MACE-MPA-0 (machine-learned potential) predicts that ScGa2Al3N6 [P3m1] has an elastic stiffness constant C44 of 6.93 GPa and a Poisson's ratio (Hill) of 0.387.

r2SCAN gives TiNbGe4 [F222] a mean atomic volume of 16.0 Å^3/atom.

PBE gives ordered In0.625Al0.375N [P3m1] (-0.8% equibiaxial strain in (0001)) a mean atomic volume of 13.8 Å^3/atom.

PBEsol predicts that ordered ZnS0.6Se0.4 [R3m] (+4.5% shear deformation between [11-20] and [1-100]) has an electron effective mass m* of 0.14 m0.

PBE gives alpha-NaH2N [Fddd] (+1.5% uniaxial strain along [001]) (remark: doubtful) a mh* (harmonic average over directions) of 2.294 m0.

PBEsol predicts that Ag5NiSn2 [Pm] (+1% biaxial strain in the (100) plane) has a lattice parameter along the a axis of 4.923 Å, a lattice parameter b of 4.693 Å, a lattice constant c of 5.980 Å, a mass per unit volume of 10.04 g/cc, an avg. NN distance rNN of 2.806 Å and a distance from tin to the closest atom in its first coordination shell of 2.745 Å.

PBEsol predicts that Hf2Ta3V2C7 [R3m] (-1.2% equibiaxial strain in (0001)) has a DOS within ~0.4 eV of EF of 0.345 states/eV per atom, an E(ε) − E(0) of 5.815 meV atom⁻¹ and an avg. in-plane stress (+ = tension) of -7.191 GPa.

PBE gives face-centered cubic Ni a DOS within ~0.2 eV of EF of 1.677 states/eV per atom, a mean Fermi speed of 2.811 10⁵ m/s, a spin polarization near EF of -78.91 %, a polycrystalline shear modulus in the Voigt-Reuss-Hill approximation of 96.64 GPa, a polycrystalline Young's modulus (Hill) of 249.7 GPa and an elastic stiffness constant C11 of 280.3 GPa. When it is measured, the shear modulus is 76 GPa (typical value), the Young's modulus is 199.5 GPa (soft) and the C11 is 246.5 GPa (single crystal, 293 K, adiabatic).

PBE gives a freestanding sheet of SnSTe (-0.5% in-plane biaxial strain) an E(ε) − E(0) of 0.574 meV atom⁻¹ and a mean in-plane 2D stress (positive = tensile) of -0.649 N/m.

WC predicts that TiVO4 [P-421m] (-1% uniaxial strain along [001]) has a magnetic moment of 0.16 μB per atom.

PET-OMAD-S (machine-learned potential) predicts that AgCuO [Cmme] (10 GPa) has a mean atomic volume of 12.4 Å^3/atom.

PBEsol predicts that K2CoSe2 [Ibam] (magnetic moments reversed on every other (010) plane) has a DOS within ~0.4 eV of EF of 0.629 states/eV per atom, a maximum local spin moment of 2.123 Bohr magnetons and a relative energy (reference: run with ferromagnetic initial moments) of -8.92 meV per Co atom.

r2SCAN predicts that ordered Si0.375Ge0.625 [Pmm2] (+0.75% equibiaxial strain in (100)) has a lattice parameter along the a axis of 3.935 Å, a lattice parameter b of 7.951 Å, a lattice constant c of 5.608 Å, a mass per unit volume of 4.234 g/cc, an avg. NN distance rNN of 2.405 Å and a distance from germanium to the closest atom in its first coordination shell of 2.410 Å.

PBEsol predicts that Cu3Au-type LiAu3 has a DOS within ~0.2 eV of EF of 0.305 states/eV per atom, a mean Fermi speed of 7.339 10⁵ m/s, an isotropically averaged Drude plasma energy of 6.133 eV and a directionally averaged resistivity–mean free path product of 13.19 10⁻¹⁶ Ω m².

EAM (force field) gives CoAu2Ag [Pmm2] (+1% biaxial strain in the (001) plane) a mean atomic volume of 15.6 Å^3/atom.

PBE predicts that HfSiC2 [P63mc] (remark: without LO-TO splitting) has an ω_max(Γ) of 821 cm^-1.

MS2 predicts that L10 PdPt has a DOS within ~0.2 eV of EF of 1.659 states/eV per atom and a mean Fermi speed of 3.551 10⁵ m/s.

PBE predicts that Zn4SSeTe2 [Pm] has a mean atomic volume of 25.6 Å^3/atom.

PBEsol predicts that GeHf2N4 [R3m] (remark: without LO-TO splitting) has an ω_max(Γ) of 828 cm^-1.

MACE-MPA-0 (machine-learned potential) predicts that KLiTaNbO6 [C2] (remark: without LO-TO splitting) has an ω_max(Γ) of 748 cm^-1.

PBE+rVV10L gives ordered SrZr0.5Ti0.5O3 [P4mm] an E_form of -3.27 eV atom⁻¹.

LAK predicts that LiNiO2 [P4/mmm] (on the lattice of LiTiO2) (remark: doubtful) has a magnetic moment of 0.41 μB per atom.

PBEsol predicts that VWCN [R3m] (-2% [0001] uniaxial strain) has a mean atomic volume of 9.5 Å^3/atom.

r2SCAN gives ordered Hf0.25Ti0.75Si0.75Ge0.25 [Pm] a DOS within ~0.2 eV of EF of 0.275 states/eV per atom.